vdW-DF2 run on BaVAs2O8(100) [C2/m], 8.2 Å film (remark: doubtful: it includes the strain energy of another functional's geometry) finished: surface energy = 0.52 J/m²
PBEsol run on Y3NiIn5 [P-62m] (remark: without LO-TO splitting) finished: top optical phonon = 174 cm⁻¹
rMS-RPBEl run on Mg2LaZn2(100) [I4/mmm], 8.6 Å film finished: density of states within about 0.2 eV of the Fermi level = 0.777 states/eV per atom
SG4 run on TaAu5 [Amm2] finished: density of states within about 0.4 eV of the Fermi level = 0.507 states/eV per atom